Computed values

| crystal | case | theory | remark | result |
|---|---|---|---|---|
| two-atom system of uncharged Be and Bi in free space | head-on approach along the lowest potential curve found, at the stated c.m. energy | scalar-relativistic Hartree-Fock | not checked against measurements | distance of closest approach (at 300 eV) 0.630 Å; distance of closest approach (at 1000 eV) 0.4108 Å; distance of closest approach (at 3000 eV) 0.262 Å |
| an isolated pair of neutral Cr and Sb atoms | lowest electronic state found, head-on collision, by centre-of-mass energy | scalar-relativistic Hartree-Fock | not checked against measurements | distance of closest approach (at 1 eV) 2.257 Å; distance of closest approach (at 3 eV) 2.044 Å; distance of closest approach (at 10 eV) 1.743 Å; distance of closest approach (at 30 eV) 1.442 Å; distance of closest approach (at 100 eV) 1.140 Å; distance of closest approach (at 300 eV) 0.864 Å |
| two-atom system of uncharged Ti and Mo in free space | head-on approach along the lowest potential curve found, at the stated c.m. energy | scalar-relativistic PBE0 | not checked against measurements | distance of closest approach (at 1000 eV) 0.580 Å; distance of closest approach (at 3000 eV) 0.399 Å |
| two-atom system of uncharged Cs and Hf in free space | head-on approach along the lowest potential curve found, at the stated c.m. energy | scalar-relativistic ωB97M-V | not checked against measurements | distance of closest approach (at 300 eV) 1.009 Å; distance of closest approach (at 1000 eV) 0.749 Å; distance of closest approach (at 3000 eV) 0.552 Å |